Computed values

1. SrAgTeI (space group #129): HSE electron effective mass 0.26 m₀
2. Y2O2Te (space group I4/mmm), +2% biaxial strain in the (110) plane, other dimensions held: r²SCAN theoretical band gap 1.4 eV
3. H8TiN2F6 (space group P-3m1), at 2 GPa: HSE06+D3 relative change in volume ΔV/V0 -5.108 %
4. WRh4 (space group #87): PBEsol+DMFT largest persistent d-electron local moment in the paramagnet 0.108 μB, largest instantaneous d-electron local moment 1.287 μB, mass enhancement m*/m 1.151